Calculated properties

Calculations on trigonal Ag1 In3 Ni1 (space group P3m1) with DFT-HSE06 yield an electronic density of states near the Fermi level (within about 0.2 eV) of 0.201 states/eV per atom.

With GW (G0W0@r2SCAN), we obtain for hexagonal Mg1 Se3 Zn2 (space group P63mc) a calculated Eg of 2.99 eV.

With DFT-HSE06, we obtain for tetragonal O6 Sn1 Sr2 Ti1 (space group I4/m) a frequency of the highest optical mode at Γ in the computed cell of 822.3 1/cm.

Calculations on Ca2AgCd (space group Fm-3m) with DFT-r2SCAN yield a crystal density of 4.719 g/cm³, an average nearest-neighbor distance of 3.250 angstrom, a cell length a of 7.506 angstrom and an average nearest-neighbor distance at the 8-coordinate Cd site of 3.250 angstrom.

Calculations on hexagonal C2 Si1 Ta1 (space group P63mc) with PET-OMAD-S (machine-learned potential) yield a volume per atom of 12.2 Å^3/atom.

Calculations on rhombohedral ordered In0.75Al0.25N (space group R3m) with MS-PBEl yield an enthalpy of formation of -0.10 eV/atom.

Calculations on BeSe (space group P42/mnm) with r2SCAN0 yield a calculated smallest direct gap of 5.295 eV. In experiments on BeSe (zincblende, F-43m), the smallest direct gap is 5.5 eV (direct gap at zone centre).

With PBEsol+SOC, we obtain for tetragonal Al2 Co1 Cu1 (space group P4/mmm) an electronic density of states near the Fermi level (within about 0.2 eV) of 0.524 states/eV per atom.

With optB88-vdW, we obtain for tetragonal Co1 Cu5 (space group P4/mmm) (+1.5% uniaxial deformation along [001]) a total magnetic moment per atom of 0.26 μ_B/atom.

With DFT-r2SCAN, we obtain for monoclinic O2 S3 Sb2 Sr2 (space group C2/m) (-2.4% isotropic strain within the (001) plane) a relative permittivity εr (electronic contribution, averaged over directions) of 7.925 and a zero-frequency electronic refractive index (directional average) of 2.815.

Calculations on trigonal Al5 As5 Ga1 P1 (space group P3m1) with optB86b-vdW yield a harmonic mean of the directional hole effective masses of 0.257 mₑ.

With BEEF-vdW, we obtain for monoclinic Ba2 Ga4 Se3 Te5 (space group Pm) an electron effective mass m* of 0.32 mₑ.